Computed values

## cubic BAs, at 6 GPa
DFT (PBE) results
Poisson's ratio (Hill average): 0.169
longitudinal speed of sound in a polycrystal: 7.923 km/s
transverse speed of sound in a polycrystal: 5.002 km/s
elastic Debye temperature: 689.9 K
experiment: BAs (cubic, F-43m) at ambient pressure: Poisson's ratio = 0.22; BAs (zincblende, F-43m) at ambient pressure: Debye temperature = 800 K

## rock-salt BaS (Fm-3m), +1.5% biaxial strain in the (111) plane
DFT (PBEsol) results
Poisson's ratio (Hill average): 0.256
longitudinal speed of sound in a polycrystal: 4.215 km/s
transverse speed of sound in a polycrystal: 2.415 km/s
elastic Debye temperature: 250.6 K